First-principles data

[r2SCAN] orthorhombic CeNiC2 in Amm2: net magnetic moment = 0.0 μB/atom
[r²SCAN+U] AgFeCr2O8 in P-3m1: net magnetic moment = 0.4 μB/atom